Calculated properties

Compound; Symmetry; System; Method; Remark; Result; expt.
CuSr; R-3m; -; r2SCAN+rVV10; -; "exfoliation energy (E_exf) 46.8 meV/Å²; exfoliation energy per atom 185 meV/atom; N(EF) of the monolayer 0.65 per eV per atom; monolayer WF 3.00 eV; monolayer thickness excluding van der Waals radii 3.92 Å"; -
MnMo5Ta6; Immm; (101) surface plane, outermost layer 2 Ta, subsurface 2 Mo, 2 Ta and 2 Mo; r²SCAN; -; work function Φ 4.09 eV; -
CaSn0.25Rh0.75O3; Pnma; disordered solid solution; r²SCAN; -; average volume per atom 11.6 Å³/atom; -
AgDy3GeS7; P63; substitutional fluorine impurity at the sulfur site, crystallographic site 6c, frac. coords. [0.11, 0.28, 0.94]; r2SCAN with HSE06 band edges; -; "number of unpaired electrons (q = +1) 0.00; number of unpaired electrons (q = 0) 1; number of unpaired electrons (q = -1) 0.00"; -
B1 strontium sulfide; -; (210) surface plane, outermost layer a half layer of SrS, subsurface SrS, from the bulk band edges; HSE; -; electron affinity χ 1.78 eV; -
MgCu2-type lanthanum dialuminide; -; dilute S dopant; r²SCAN; "it replaces Al; with a chemical potential of -0.69 eV for the replaced atom"; solution energy E_sol (elemental solute reference) -1.03 eV; -
ordered Cd0.5Zn0.5S; Pmc21; self-trapped electron polaron; r²SCAN; no self-trapped carrier was found; energy gain upon self-trapping 0.00 eV; -
HfO2; Pca21; Ta on Hf's site; HSE; -; "metastable ε(1-/2-) − Ev 5.41 eV; metastable Ec − ε(1-/2-) 0.68 eV"; -
Cu2MgSe3SiTe; Cm; tellurium vacancy; r2SCAN with HSE06 band edges; further charges may be stable; "zero-phonon line for electron capture in charge state +1 1.36 eV; Franck–Condon shift for electron capture at charge +1 0.64 eV; emission peak energy for radiative electron capture in charge state +1 0.71 eV; photoluminescence linewidth at 300 K for recombination of a conduction-band electron with the defect in charge state +1 0.45 eV"; -
alpha-silicon nitride; -; (11-20) surface plane, outermost layer a half layer of N, subsurface Si, from the bulk band edges; HSE; -; electron affinity χ 2.72 eV; Si3N4 (amorphous): electron affinity 2.1 eV
MnPSe3; R-3; (01-12) surface, ending in half a plane of Se over Mn, 2 Se and P, from the bulk band edges; r2SCAN+rVV10; -; electron affinity χ 3.78 eV; -
Ca2GaGeP; P21/m; (100) surface plane, outermost layer CaP, subsurface Ca; r2SCAN+rVV10; -; γ_surf 0.54 J/m²; -
KLiSnTe2; C2/m; -; r2SCAN+rVV10; -; average volume per atom 33.2 Å³/atom; -
η-manganese(II) nitride; -; dilute Al dopant; r²SCAN; "it replaces Mn; with a chemical potential of -0.29 eV for the replaced atom"; solution energy E_sol (elemental solute reference) -0.88 eV; -
Au3S3Sb; R3c; substitutional phosphorus impurity at the sulfur site, in the growth limit that most favours this defect; r2SCAN with HSE06 band edges; -; formation energy with the Fermi level at midgap 1.04 eV; -
Au3Ca5; I4/mcm; (001) surface plane, outermost layer a half layer of Au, subsurface 2 Ca; r²SCAN; -; direction-averaged surface stress (tensile positive) -0.4 N/m; -
rhombohedral bismuth triiodide; -; substitutional selenium impurity at the iodine site; r2SCAN+rVV10 with HSE06 band edges; -; "number of unpaired electrons (q = +3) 0.00; number of unpaired electrons (q = 0) 1; number of unpaired electrons (q = -1) 0.00"; -
KNdS2; R-3m; Nd on K's site, in the growth that favours it most; r2SCAN+rVV10 with HSE06 band edges; further charges may be stable; formation energy with the Fermi level at midgap -1.42 eV; -
Ti2NbTe6; C2/m; -; r2SCAN+rVV10; -; "monolayer thickness excluding van der Waals radii 3.56 Å; layer strain upon isolation from the bulk 0.0 %; interlayer distance in the bulk crystal 6.96 Å; minimum interlayer atom–atom distance 4.01 Å"; -
ZnO; -; Fe migration by the interstitial mechanism, wurtzite, charge +3, unpaired electrons: 5; RPA+ on r2SCAN's orbitals; "In r2SCAN a form with the displaced host atom further from the guest, or the host further rearranged, lies up to 0.3 eV below the lowest compact form; this method missed its lab check"; migration barrier in the (0 0 1) plane 1.24 eV; -
CGaNbTa; P63mc; (10-10) surface plane, outermost layer Ga (out of TaNbGa), subsurface TaNb (out of TaNbGa) and 2 C; r²SCAN; -; γ_surf 2.04 J/m²; -
BaAl2O4 (barium aluminate); P212121; (101) surface plane, outermost layer O, subsurface 2 Al, from the bulk band edges; HSE; -; ionization energy 7.68 eV; -
Be2SnGeP4; I-4; (101) surface, ending in Be over P and, on the other side, ending in P over Be; r²SCAN; -; "averaged surface energy E_surf 1.31 J/m²; mean direction-averaged surface stress (tensile positive) 1.1 N/m"; -
clinoenstatite (MgSiO3); P21/c; Li on Mg's site, site 4e at 0.24 0.01 0.46, in the growth that favours it most; r2SCAN with HSE06 band edges; further charges may be stable; formation energy with the Fermi level at midgap -0.13 eV; -
GaAs (gallium arsenide); -; defect pair of a substitutional sulfur impurity at the arsenic site and a substitutional silicon impurity at the gallium site; r²SCAN; -; "ε(2+/1+) − Ev 0.74 eV; ε(1+/0) − Ev 0.87 eV"; -
AsCa; P-62m; (0001) surface plane, outermost layer As, subsurface 3 Ca and, on the other side, outermost layer 2 As, subsurface 3 Ca; r2SCAN+rVV10; -; "averaged surface energy E_surf 1.07 J/m²; mean direction-averaged surface stress (tensile positive) -0.1 N/m"; -
ZnBr2 (zinc bromide); I41/acd; zinc vacancy; HSE; -; "ε(1+/0) − Ev 0.74 eV; Ec − ε(1+/0) 3.77 eV; ε(0/1-) − Ev 1.63 eV; Ec − ε(0/1-) 2.89 eV; ε(1-/2-) − Ev 1.91 eV; Ec − ε(1-/2-) 2.61 eV"; -
ordered Hf0.5Zr0.5O2; Pc; defect pair of a substitutional aluminum impurity at the hafnium site and a substitutional tantalum impurity at the hafnium site, ordered alloy; HSE; "some electrons of Al_Hf–Ta_Hf(-4) may be the host's own; Al_Hf–Ta_Hf(-4) may not be converged; some electrons of Ta_Hf(-3) may be the host's own"; Eb (Al_Hf′ + Ta_Hf′′′ → (Al_Hf-Ta_Hf)′′′′, isolated defects minus complex) -0.22 eV; -
Sr2IrO4; I4/mmm; (001) surface, ending in O over Sr; r²SCAN; -; direction-averaged surface stress (tensile positive) 1.7 N/m; -
δ-tungsten(VI) oxide; -; (100) surface plane, outermost layer a half layer of O, subsurface O and W, from the bulk band edges; HSE; -; ionization energy 8.90 eV; -
stannite Cu2GeHgS4; I-42m; (110) surface plane, outermost layer a half layer of Cu, subsurface S; r²SCAN; -; direction-averaged surface stress (tensile positive) -0.1 N/m; -
Fe3O14P4Sr; P21/c; (100) surface plane, outermost layer O (out of PO), subsurface a half layer of Sr, P (out of PO) and O; r2SCAN+U; -; local moment on the iron atoms nearest the surface 3.37 μ_B; -